Hf0.75Zr0.25O2, tetragonal, S.G. P42/nmc, 6.25% of cation sites occupied by Si, stress-free, one quasi-random Hf23Zr7Si2O64 cell
functional: r2SCAN+rVV10
remark: the tetragonal cell is distorted, and is tetragonal only on average; the cell is held, and may deform if free
Z*(Si), mean: 3.87 e
Z*(Hf), mean: 5.23 e
Z*(Zr), mean: 5.34 e
Z*(O), mean: -2.58 e